| formula | space group | functional | formation energy from the elements [eV/atom] |
|---|---|---|---|
| Mg2Ta2IBr7 | Cm | r2SCAN+D3(BJ) | -1.16 |
| YScPt | P4/nmm | rSCAN | -0.99 |
| GeSi5C2 | Amm2 | DFT (PBEsol) | 0.30 |
| SrMgRh2Ge2 | P-3m1 | HSE06 hybrid DFT | -0.79 |